{"compound": "W", "space_group": "Im-3m", "system": "sodium on a lattice site", "method": "r²SCAN", "partial charge on sodium from Bader analysis [e]": 0.72, "local magnetic moment on Na [Bohr magnetons]": 0.0, "defect relaxation volume [Å3]": 1.5, "d_min(Na-W) [Å]": 2.79}
{"compound": "TiN", "space_group": "Fm-3m", "system": "Na migration by the vacancy mechanism, on Ti's site, paired with a vacancy of Ti", "method": "r²SCAN", "net atomic charge of Na from Bader analysis, lowest-energy state [e]": 0.81, "magnetic moment of the sodium atom in the minimum-energy configuration [Bohr magnetons]": 0.0, "ground-state relaxation volume [Å3]": -1.1, "closest Na-N contact in the lowest-energy structure [Å]": 2.20}
{"compound": "Ir", "space_group": "Fm-3m", "system": "Na on Ir's site", "method": "r²SCAN", "partial charge on sodium from Bader analysis [e]": 0.76, "local magnetic moment on Na [Bohr magnetons]": 0.0, "defect relaxation volume [Å3]": 1.0, "d_min(Na-Ir) [Å]": 2.74}
{"compound": "Na on free-standing 1L h-BN with an H-passivated single-ring hexavacancy, one H on each of its 6 edge atoms", "system": "where it lands", "method": "r²SCAN+rVV10", "Bader partial charge of sodium [e]": 0.14, "Hirshfeld spin moment of Na [Bohr magnetons]": 0.78, "spin moment of the whole cell (N↑ − N↓) [Bohr magnetons]": 1, "shortest Na–H interatomic distance [Å]": 3.65, "shortest Na–B interatomic distance [Å]": 4.28, "shortest Na–N interatomic distance [Å]": 4.30}
{"compound": "additional sodium atom in the amorphous TaN matrix", "system": "relaxed from the largest voids, mean over sites", "method": "r²SCAN", "remark": "a learned potential made the glass", "electrons lost by Na at its resting site (Bader analysis) [e]": 0.81, "volume of the Bader basin of Na at its resting site [Å3]": 6.9, "magnetic moment of Na at rest (not at a saddle point) [Bohr magnetons]": 0.0, "nearest-neighbor distance of Na in the relaxed structure [Å]": 2.24}
{"compound": "GaP", "space_group": "F-43m", "system": "interstitial Na at the (110) antiphase boundary, after sliding sideways from the ideal structure, charge +1", "method": "r²SCAN (VASP)", "net atomic charge of Na from Bader analysis, lowest-energy site in the fault [e]": 0.8, "minimum Na–Ga separation for the most stable site within the fault [Å]": 2.537, "QTAIM charge of Na at a site remote from the fault [e]": 0.8, "minimum Na–Ga distance far from the fault plane [Å]": 2.558}
{"compound": "additional sodium atom in the amorphous LaAlO3 matrix", "system": "charge +1, mean over cells", "method": "r²SCAN", "remark": "a learned potential made the glass", "Q_Bader(Na) at the saddle point of the migration path [e]": 0.84, "M_tot at the migration TS [Bohr magnetons]": 0, "nearest-neighbour distance of Na at the migration saddle point [Å]": 2.04, "E_strain(TS) of the amorphous host, migration [eV]": 1.85}
{"compound": "an extra Na atom in hydrogenated amorphous carbon (a-C:H) with 36% H", "system": "charge +1, mean over cells", "method": "r²SCAN", "remark": "the glass is a bond-switching model", "Q_Bader(Na) at the initial minimum of the migration path [e]": 0.88, "M_tot (initial state of migration) [Bohr magnetons]": 0, "nearest-neighbour distance of Na in the initial state of migration [Å]": 2.25, "strain energy of the glass in the initial state of migration [eV]": 0.07}